Computed values

Q: What does r²SCAN give for the (11-20) MgPbSnSe3 surface (P3m1, #156) (4.1 Å film)?
A: The electron affinity χ is 3.0 eV.

Task: estimate the HSE result for the (100) Pb2SnSSe2 surface (Imm2, #44) (8.4 Å film).
Answer: electron affinity χ 3.3 eV

Task: estimate the r²SCAN result for the (010) surface of CsKC2 (Pnma) (5.9 Å film).
Answer: electron affinity χ 0.4 eV

Q: What does r²SCAN give for the (100) surface of Pb4GeTe5 (I4) (15.0 Å film)?
A: The electron affinity χ is 3.6 eV.

Q: What does GGA-PBEsol give for the (111) surface of K2Po (Fm-3m) (19.1 Å film)?
A: The electron affinity χ is 1.9 eV.

Q: What does HISS give for the (001) alpha-NaVO3 surface (11.1 Å film)?
A: The electron affinity χ is 3.3 eV.

Task: estimate the TASK result for the (010) surface of GeSiO4 (Cmmm) (15.3 Å film).
Answer: electron affinity χ 4.0 eV

Task: estimate the rMGGAC result for a bromine dopant on an iodine site in a sheet of AcPtI (25% Br) (remark: doubtful).
Answer: electron affinity χ 3.8 eV

Q: What does HSE give for the (100) ordered Cd0.6Zn0.4S surface (C2, #5) (8.9 Å film)?
A: The electron affinity χ is 4.4 eV.

Q: What does r²SCAN give for the (100) ordered CdS0.8Se0.2 surface (I-4, #82) (13.9 Å film)?
A: The electron affinity χ is 4.9 eV.

Task: estimate the GGA-PBEsol result for the (110) Zn2OS surface (I-42d, #122) (5.2 Å film).
Answer: electron affinity χ 4.1 eV

Task: estimate the LDA result for a (11-20)-oriented film of KCuTe (about 11 Å thick (on the ordered crystal's own axes), with Cs for the outermost K).
Answer: electron affinity χ 2.0 eV

Q: What does N12 give for the (001) trirutile-type Li2GeF6 surface (8.8 Å film)?
A: The electron affinity χ is 2.1 eV.

Task: estimate the GGA-PBEsol result for the (110) surface of SrScCuSSe2 (Cmcm) (7.5 Å film).
Answer: electron affinity χ 3.4 eV

Task: estimate the GGA-PBEsol result for a (001)-oriented film of RbTiSe2 (about 8 Å thick (on the ordered crystal's own axes)).
Answer: electron affinity χ 3.7 eV

Q: What does rVV10 give for a sheet of MnPdO4 (C2/m) (1 layer) (remark: not the ground state)?
A: The electron affinity χ is 7.0 eV.

Q: What does r²SCAN+D3(BJ)-ATM give for an oxygen dopant on a nitrogen site in a sheet of AlB2N3 (8.33% O)?
A: The electron affinity χ is 2.0 eV.

Task: estimate the r²SCAN result for the (100) CsK2AsO4 surface (I-42m, #121) (15.9 Å film).
Answer: electron affinity χ 1.7 eV

Task: estimate the r²SCAN-L result for the (11-20) delafossite CuAlO2 surface (R-3m, #166) (7.1 Å film).
Answer: electron affinity χ 2.9 eV

Q: What does GGA-PBEsol give for the (11-20) ZnHfN2 surface (R-3m, #166) (9.9 Å film)?
A: The electron affinity χ is 2.9 eV.

Task: estimate the r²SCAN result for the (100) surface of RbMoPO5Cl (P4/nmm) (6.5 Å film).
Answer: electron affinity χ 3.4 eV

Q: What does v2-sregTM give for a sheet of PdP2S6 (C2) (1 layer)?
A: The electron affinity χ is 5.4 eV.

Task: estimate the HSE result for Cd substituting for Zn in a sheet of ZnPS3 (1 in 6).
Answer: electron affinity χ 3.2 eV

Task: estimate the LDA result for the (010) ordered Mg0.5Zn0.5Te surface (Pna21, #33) (8.9 Å film).
Answer: electron affinity χ 3.5 eV

Task: estimate the r²SCAN result for the (010) surface of Sr2ZnNBi (P21/m) (4.2 Å film).
Answer: electron affinity χ 1.9 eV

Task: estimate the r²SCAN result for the (010) Cd3S2Se surface (Cc, #9) (3.6 Å film).
Answer: electron affinity χ 3.6 eV

Q: What does HSE give for the (010) ordered Ga0.5Al0.5P0.5Sb0.5 surface (Cm, #8) (10.2 Å film)?
A: The electron affinity χ is 3.8 eV.

Task: estimate the r²SCAN result for the (100) Rb2NiSb2 surface (Cmcm, #63) (14.7 Å film).
Answer: electron affinity χ 2.3 eV

Task: estimate the r²SCAN result for the (100) SrMgSi surface (Pnma, #62) (15.5 Å film).
Answer: electron affinity χ 4.1 eV

Q: What does HSE give for the (11-20) Ga3Al2N2As3 surface (R3m, #160) (3.7 Å film)?
A: The electron affinity χ is 3.1 eV.

Q: What does r²SCAN give for the (11-20) ZnMoF6 surface (R-3, #148) (5.2 Å film)?
A: The electron affinity χ is 4.6 eV.

Task: estimate the LDA result for the (100) RbCuO2 surface (Cmcm, #63) (4.9 Å film).
Answer: electron affinity χ 2.3 eV